Computed values

cubic Ca3ZnO (Pm-3m, no. 221)
functional: r²SCAN
formation energy: -1.33 eV/atom

monoclinic RbBiSiS4 (P21/c, no. 14)
functional: r²SCAN
formation energy: -0.93 eV/atom